DFT results

Ni/Ni(1 ML)/Co(0001) with the overlayer pseudomorphic, single adatom; RPBE (remark: the added element's arrangement is assumed); distance to the nearest Ni atom (at its lowest site) 2.34 Å; height above the clean surface's outermost atom (at its lowest site) 1.82 Å; Bader charge (at its lowest site) 0.04 e; magnitude of its Hirshfeld spin moment (at its lowest site) 0.87 μB; energy in the hcp hollow less that in the fcc hollow -0.033 eV